r²SCAN+rVV10 gives a free-standing (111) film of 6 cation layers cut from monoclinic (P21/c) Hf0.5Zr0.5O2 (Hf and Zr in alternate planes, bare, doped with 1 Ti for Hf per 49 Å² cell, dopants in the second cation layer) (remark: this method missed its lab check) a segregation energy from the film's middle (negative if favorable) of -0.158 eV per Ti.